Simulation summary

crystal; space group; system; functional; result
InK₄I₄Br; Cm; -; r2SCAN; V/N 42.6 A^3/atom
VCoSi; F-43m; +0.8% biaxial strain in the (001) plane; HSE06; calculated minimum direct band gap 1.826 eV